We ran PBE0@PBE on ordered Si$_{0.5}$Sn$_{0.5}$O$_2$ [Cmmm, No. 65] and found that its theoretical band gap is 4.38 eV.
We ran GGA-PBEsol on the (001) surface of HfGeO$_4$ [I4$_1$/a, No. 88] (film thickness 7.8 Å) and found that its surface energy is 1.14 J/m2.
We ran r²SCAN on TaNbV2O10 [Pm] (remark: doubtful) and found that its hole mass (harmonic mean over directions) is 3.575 m_e.
When Ta$_2$Nb$_2$AsP$_3$ [Cm, No. 8] is calculated with r²SCAN, the lattice constant a is 11.99 Å, the lattice constant b is 3.368 Å, the lattice constant c is 6.700 Å and the β of the conventional cell is 106.2 °.
We ran rev-vdW-DF2 on a neutral missing O atom (site 6 of 6) in monoclinic WO$_3$ [P2$_1$/c, No. 14] (32-atom supercell, W-rich conditions) (remark: doubtful: it includes the strain energy of another functional's geometry) and found that its formation energy is 1.56 eV.
We ran DFT-LDA on L12 Ni3Fe [Pm-3m] and found that its spin polarisation near the Fermi level is -59.03 % and its largest spin moment on one atom is 2.749 μB. In experiments on it, the ordered moment is 2.99 μB (Cu3Au type, for Fe, ordered state).
We ran GGA-PBE on ordered SnS$_{1.25}$Te$_{0.75}$ [R3m, No. 160] and found that its elastic constant C33 is 51.39 GPa, its elastic constant C44 is 13.22 GPa, its highest zone-centre vibration of the computed cell is 286.1 cm⁻¹, its Poisson's ratio (Hill average) is 0.349, its longitudinal speed of sound in a polycrystal is 2.976 km/s and its transverse speed of sound in a polycrystal is 1.434 km/s.
When neutral S on the Se site (site 1 of 3) in ordered SnS$_{0.5}$Se$_{1.5}$ [P3m1, No. 156] (24-atom supercell, referenced to the pure elements) is calculated with SevenNet-0+D3(BJ) (machine-learned potential), the formation energy is -0.20 eV.
We ran HSE06@PBE on the (100) surface of ordered PbSe$_{0.8}$Te$_{0.2}$ [C2/m, No. 12] (film thickness 12.6 Å) and found that its ionization energy is 4.91 eV.
When ordered In$_{0.2}$Ga$_{0.8}$Sb [R3m, No. 160] is calculated with GGA-PBE, the lattice constant a is 4.459 Å, the lattice constant c is 54.56 Å, the density is 5.317 g/cm³, the mean distance to the nearest neighbour is 2.705 Å and the shortest distance between two atoms is 2.687 Å.
We ran GGA-PBEsol on the (001) surface of Ta$_2$WSi$_6$ [C222, No. 21] (film thickness 13.0 Å) and found that its surface energy is 2.48 J/m2.
When the (100) surface of CaCdF$_4$ [Pmmn, No. 59] (film thickness 7.8 Å) is calculated with PBE+D3, the theoretical smallest direct gap is 3.791 eV.
We ran r²SCAN on Pb substituting for Al in C15 CaAl2 [Fd-3m] (1 in 32) and found that its lattice constant a is 8.016 Å, its mean distance from the doped site to its 6 nearest neighbours is 2.959 Å and its change in volume per atom is 1.174 %.
When neutral Ir on the Ti site in A15 Ti$_3$Ir [Pm$\bar{3}$n, No. 223] (32-atom supercell, Ir-rich conditions) is calculated with r²SCAN, the formation energy is -2.44 eV.
We ran revTPSS on PbGeCl$_4$ [Pmn2$_1$, No. 31] and found that its mean electron effective mass is 0.74 m_e.
We ran LAK on a Hg-on-Ga substitution (site 1 of 4) in Ga$_6$AsSb$_5$ [Pmm2, No. 25] (sublattice concentration 1/12) (remark: doubtful: it includes the strain energy of another functional's geometry) and found that its substitution energy is 1.64 eV.
When a Se-on-N substitution (next to 1 Ge and 3 Si) in GeSi$_2$N$_4$ [Imma, No. 74] (sublattice concentration 1/16) is calculated with GGA-PBEsol, the lattice constant a is 5.695 Å, the lattice constant b is 5.717 Å, the lattice constant c is 8.108 Å, the mean distance from the doped site to its 4 nearest neighbours is 2.299 Å and the change in volume per atom is 6.564 %.
When the (0001) surface of C40 TaSi$_2$ [P6$_2$22, No. 180] (film thickness 8.8 Å) is calculated with GGA-PBE, the density of states within about 0.2 eV of the Fermi level is 0.768 states/eV per atom.
When HfZrTi$_2$Ge$_4$Si$_4$ [C222, No. 21] is calculated with revTPSS, the density of states within about 0.4 eV of the Fermi level is 0.345 states/eV per atom and the energy of mixing from ZrTiGe2Si2 and HfTiGe2Si2 in the F222 structure is 0.047 meV/atom.
We ran PET-OMAD-S+D3(BJ) (machine-learned potential) on a neutral missing S atom (site 1 of 2) in ordered SiTe$_{0.5}$S$_{1.5}$ [C2, No. 5] (36-atom supercell, referenced to the pure elements) (remark: doubtful: it relaxed to a cell whose proportions differ from the given one's by over 8%) and found that its formation energy is 2.28 eV.
We ran GGA-PBEsol on the (100) surface of MnP-type PdSi [Pnma] (13.9 Å film) and found that its density of states within about 0.2 eV of the Fermi level is 0.378 states/eV per atom.
We ran GGA-PBEsol on the (010) surface of SnSi$_2$CGe$_2$ [Imm2, No. 44] (film thickness 7.7 Å) and found that its mean distance to the nearest neighbour is 2.235 Å, its distance between the film's outermost nuclei is 6.518 Å and its shortest distance between two atoms is 1.929 Å.
We ran revPBE on the (110) surface of NiCuAl$_2$ [P4/mmm, No. 123] (film thickness 6.2 Å) (remark: doubtful: it includes the strain energy of another functional's geometry) and found that its surface energy is 1.15 J/m2.
We ran mBJ on a Bi-on-S substitution (next to 3 Cd and 1 Zn) in ordered Cd$_{0.5}$Zn$_{0.5}$S [P3m1, No. 156] (sublattice concentration 1/18) and found that its largest spin moment on one atom is 0.492 μB.
We ran GGA-PBE on the (110) surface of thortveitite-type Mg$_2$As$_2$O$_7$ (film thickness 15.3 Å) and found that its ionization energy is 7.59 eV.
We ran LAK on rhombohedral Sb [R-3m] (remark: doubtful) and found that its density of states within about 0.4 eV of the Fermi level is 0.180 states/eV per atom.
When a freestanding sheet of Hf$_2$ZrSe$_6$ is calculated with HSE06@PBE, the theoretical band gap is 1.26 eV.
When the neutral O self-interstitial in KLiTi$_4$O$_8$ [F$\bar{4}$3m, No. 216] (28 atoms per supercell) is calculated with GGA-PBE, the density of states within about 0.4 eV of the Fermi level is 0.224 states/eV per atom.
We ran PW91 on the (100) surface of ordered InTe$_{0.5}$S$_{0.5}$ [Pmn2$_1$, No. 31] (film thickness 6.3 Å) (remark: doubtful) and found that its theoretical band gap is 0.18 eV.
We ran PW91 on BaSrHfTiO$_6$ [Cm, No. 8] and found that its mean electron effective mass is 0.67 m_e.
When GeSiC [Imm2] is calculated with rVV10, the density of states within about 0.2 eV of the Fermi level is 0.084 states/eV per atom.
We ran PET-OMAD-S (machine-learned potential) on the (010) surface of IrPtSi$_2$ [Pmc2$_1$, No. 26] (film thickness 6.0 Å) and found that its surface energy is 2.09 J/m2.